Calculated properties

* cubic ZrIr₂Zn (110) surface (Fm3̄m, No. 225), 6.6 Å slab: HSE12+SOC WF 4.47 eV
* tetragonal Ti₄Rh₅Al (110) surface (P4/mmm, No. 123), 4.1 Å slab: BEEF-vdW WF 4.43 eV
* BaMoF₆, (11-20) film, thickness ≈ 11 Å, indices referred to the ordered cell, Br substituted for the outermost F: DFT (r2SCAN) WF 6.31 eV
* tetragonal Y₂ScIn₂ (100) surface (P4/mbm, No. 127), 11.7 Å slab: hybrid DFT (HSE06) WF 3.38 eV
* cubic ZnInSn (110) surface (F4̄3m, No. 216), 4.6 Å slab: DFT (r2SCAN) WF 4.20 eV
* RuS, sheet: r²SCAN+SOC WF 4.75 eV
* tetragonal RuCo₄Ni₂ (100) surface (I4mm, No. 107), 3.8 Å slab: DFT (r2SCAN) (remark: doubtful) WF 4.24 eV
* CoNiCu3Al5 (P4mm), (110) surface, 4.1 Å film: DFT (LDA) WF 4.84 eV
* monoclinic Mg₂TaN₃ (010) surface (C2/m, No. 12), 4.6 Å slab: DFT (LDA) WF 4.78 eV
* hexagonal Mn₂Ge (101̄0) surface (P6₃/mmc, No. 194), 10.7 Å slab: hybrid DFT (HSE06) (remark: doubtful) WF 4.16 eV
* tetragonal V₂NiCu (110) surface (P4/mmm, No. 123), 8.8 Å slab: DFT (LDA) WF 4.51 eV
* tetragonal CrCu₈ (001) surface (I4/mmm, No. 139), 3.6 Å slab: hybrid DFT (HSE06) (remark: doubtful) WF 4.38 eV
* TiMoAl₄, (001) film, t_film ≈ 12 Å, surface ∥ parent {001}_tet: DFT (r2SCAN) WF 4.33 eV
* orthorhombic VCoGe (010) surface (Pnma, No. 62), 3.6 Å slab: hybrid DFT (HSE06) WF 4.74 eV
* tetragonal CaHf₄Zn₅ (110) surface (P4/mmm, No. 123), 7.0 Å slab: DFT (r2SCAN) WF 4.03 eV
* La₃Pt₃P₂, (001) film, thickness ≈ 8 Å, indices referred to the ordered cell, Ag substituted for the outermost Pt: DFT (PBEsol) WF 3.61 eV
* rhombohedral PdRuF₆ (101̄0) surface (R3̄, No. 148), 7.2 Å slab: optB88-vdW (remark: doubtful) WF 6.22 eV
* tetragonal Ag₄Cu (001) surface (P4/nmm, No. 129), 19.1 Å slab: hybrid DFT (HSE06) WF 4.18 eV
* L12 TaRh₃ (111) surface (Pm3̄m, No. 221), 13.3 Å slab: WC+SOC WF 5.02 eV
* hexagonal VCoSi (112̄0) surface (P6₃mc, No. 186), 7.7 Å slab: DFT (r2SCAN) WF 4.80 eV
* monoclinic Sc₅SiS₅ (100) surface (C2/m, No. 12), 5.5 Å slab: r²SCAN+D3(BJ) WF 3.89 eV
* orthorhombic Ir₂Si (001) surface (Pnma, No. 62), 7.6 Å slab: DFT (PBEsol) WF 5.11 eV
* monoclinic Nb₂W₃Mo₆ (110) surface (C2/m, No. 12), 8.8 Å slab: DFT (r2SCAN) WF 4.31 eV
* monoclinic Hf₂Ta₂C₃ (001) surface (C2/m, No. 12), 15.9 Å slab: DFT (r2SCAN) WF 3.88 eV